* In-Ga-Zn oxide (amorphous, 1:2:1 metal atomic ratio), O atom (neighbours Ga at 1.83 Å (which has 5 O), Ga at 1.92 Å (5 O), In at 2.27 Å (6 O), In at 2.50 Å (6 O)), defect-free, melt-quenched sample 7, broadened by 1 eV, energy scale aligned to the experimental peak of ZnO: r²SCAN with a full core hole (remark: such values missed their lab check; a learned potential made the glass) E_onset (O K-edge, σ = 0.25 Mb) 532.30 eV, intensity-weighted mean energy of the O K-edge absorption (528–548 eV) 538.81 eV, O K-edge NEXAFS peak position (1st of 4) 534.0 eV, energy of the 2nd of 4 maxima in the oxygen K-edge X-ray absorption spectrum 536.7 eV, E_peak (O K-edge absorption, peak 3 of 4) 539.1 eV, energy of the 4th of 4 peaks in the oxygen K-edge X-ray absorption spectrum 541.3 eV
* amorphous indium-gallium oxide (1:1 In:Ga), O atom (bonded to 3 In and 1 Ga; to 3 In without the defect; 2.24 Å from the defect) at an O vacancy with one H 2.1 Å away (charge -1; as H on metal; the missing O was bonded to 2 In and 1 Ga; the metals nearest to the vacant site are Ga at 1.6 Å, In at 2.0 Å, In at 2.2 Å, In at 3.7 Å and Ga at 3.7 Å): HSE06 on r²SCAN geometries (remark: such values missed their lab check; a learned potential made the glass; it may ionize in a larger cell; metals trap two of the electrons, and in HSE06 such forms are almost never as stable as charge +1) ¹⁷O quadrupole coupling C_Q (eQV_zz/h) 2.80 MHz
* fluorinated α-Al2O3(0001), θ(F) = 10.2 nm⁻², reaction Al* + F* + HNMe2(g) → Al(NMe2)* + HF(g) at a top Al atom (originally bonded to 3 F and 3 O), restructured surface, 1.37 nm² supercell: rev-vdW-DF2//r²SCAN+rVV10 (remark: not checked against measurements; the surface has many rebuilt forms, and lower ones may exist) ΔE of ligand uptake -0.05 eV
* amorphous In-Ga-Zn oxide (In:Ga:Zn = 1:1:2), In atom (bonded to 5 O; to 6 O without the defect; 3.34 Å from the defect) at an O vacancy holding two H (charge 0; as two H on metals; the missing O was bonded to 1 In, 1 Ga and 2 Zn; nearest metals In at 2.1 Å, Zn at 2.1 Å, Zn at 2.1 Å, Ga at 2.5 Å and Zn at 3.4 Å): DFT-r2SCAN (remark: such values missed their lab check, which had only other elements; a learned potential made the glass) nuclear quadrupole interaction constant C_Q(¹¹⁵In) -301 MHz, quadrupolar asymmetry 0.80
* layered hexagonal (held flat) AlN with Mg on 12.5% of the cation sites and Zr on 12.5% of the cation sites, with the dopants filling whole columns along c, Al36Mg6Zr6N48 supercell, zero stress: DFT (LDA) (remark: not checked against measurements) ΔE vs. wurtzite (B4) 116.7 meV per formula unit
* In-Ga-Zn oxide (amorphous, 2:1:1 metal atomic ratio), In atom (bonded to 5 O; to 6 O without the defect; 3.80 Å from the defect) at interstitial H (charge -1; as a hydroxyl; nearest metals In at 2.4 Å, Ga at 2.5 Å, In at 2.8 Å, In at 2.8 Å and In at 3.2 Å): LAK on r²SCAN geometries (remark: such values missed their lab check, which had only other elements; a learned potential made the glass; it may ionize in a larger cell; metals trap two of the electrons, and in HSE06 such forms are almost never as stable as charge +1; includes a lasting rearrangement of the glass) nuclear quadrupole interaction constant C_Q(¹¹⁵In) 233 MHz
* LiF [Fm-3m], pure shear stress on the (110) plane in the [1-10] direction: DFT-r2SCAN (remark: past the first instability in r2SCAN) normal strain ε_n across the shear plane at γ = 14% 2.0 %, normal strain ε_n across the shear plane at γ = 17.5% 2.9 %, normal strain ε_n across the shear plane at γ = 21% 4.1 %, normal strain ε_n across the shear plane at γ = 24.5% 5.4 %, normal strain ε_n across the shear plane at γ = 28% 6.8 %, normal strain ε_n across the shear plane at γ = 31.5% 8.4 %
* In-Ga-Zn oxide (amorphous, 1:1:4 metal atomic ratio), O atom (bonded to 2 In and 2 Zn; 2.58 Å from the defect) at an O vacancy holding one H (charge +1; as H on metal; the missing O was bonded to 1 In and 2 Zn; nearest metals Zn at 1.7 Å, Zn at 1.7 Å, Zn at 2.8 Å, In at 3.0 Å and In at 3.3 Å): DFT-r2SCAN (remark: not checked against measurements; a learned potential made the glass; includes a lasting rearrangement of the glass; without the cell's charged background, about 0.2 eV higher per unit of positive charge; with the core hole its sign may differ) O 1s binding energy shift in the initial-state approximation, relative to the O mean in the pristine film -0.17 eV, initial-state O 1s core-level binding energy shift relative to the same atom in the defect-free structure -0.26 eV
* PF3 adsorbed on Al/Ru-terminated RuAl(110): detailed balance with unit sticking on r²SCAN+rVV10//rev-vdW-DF2 (remark: the same calculation in rev-vdW-DF2 missed its lab check on binding energies; the slab's lower magnetic state isn't used) log10 of the rate constant for desorption in s⁻¹ at 200 °C -8.3, log10 of the rate constant for desorption in s⁻¹ at 300 °C -4.0, log10 of the rate constant for desorption in s⁻¹ at 400 °C -1.0
* Pca2_1 HfO2 (010) slab in vacuum (6 cation layers), polar axis c, 2×1 cell, bare, doped with 2 Gd for Hf and 1 O vacancy per 53 Å² cell, dopants in the second cation layer at the face with the higher vacuum level before doping: r²SCAN on r²SCAN+rVV10 geometries (remark: the same calculation in r2SCAN+rVV10 missed its lab check; includes the doped film's leaving its phase with the dopants in the middle) E_seg relative to the slab center (negative favors segregation) 0.068 eV per Gd
* Q³ α-cristobalite SiO2(101) surface (4.9 SiOH nm⁻²), band of the Si-O stretch of OH bonded to Si (mixed with the bend of OH bonded to Si; motion of the slab's own bonds; 7 modes per cell) at the reacting site before the step O-H* + Si(nPr)(OMe)3 → O-Si(OMe)3* + C3H8, 1.6 nm² surface cell: r²SCAN+rVV10 mean bond distance of the stretching bonds 1.630 Å, Cartesian force constant of the bonded pair projected onto the bond axis 26.3 eV/Å², band composition (share of the assigned motion) 57 %
* oxygen vacancy (V_O) in the vicinity of the SiO2/Si(111) interface, in a-SiO2 5.3 Å from interface 1, at a site bound to 2 Si, Fermi energy at the Si valence-band edge, against the isolated O2 molecule: DFT-r2SCAN (remark: one site in one model; not checked against measurements) E^f (q = 0) 5.78 eV